PBEsol on HSE06 geometries predicts that substitutional arsenic on the zirconium site in monoclinic ZrO₂ (charge -2, spin 1/2, about C1 symmetry, nucleus: Zr with 7 O at 2.06 to 2.28 Å, 3.16 Å from the atom with the most spin) (remark: this charge is never the stable one; the isotropic part lacks core polarization) has an anisotropic component (A∥ − A_iso)/2 of the ⁹¹Zr hyperfine tensor of 0.79 MHz. PBEsol on HSE06 geometries predicts that substitutional lanthanum on the hafnium site in monoclinic ordered Hf₀.₅Zr₀.₅O₂ (Pc) (polar orthorhombic phase, Hf and Zr in alternate (001) planes, charge +2, spin 3/2, about C1 symmetry, nucleus: Zr with 7 O at 2.03 to 2.28 Å, 7.65 Å from the atom with the most spin) (remark: a lower, rearranged state exists; the defect's images may have set the spin's place; the isotropic part lacks core polarization) has an anisotropic component (A∥ − A_iso)/2 of the ⁹¹Zr hyperfine tensor of -1.94 MHz.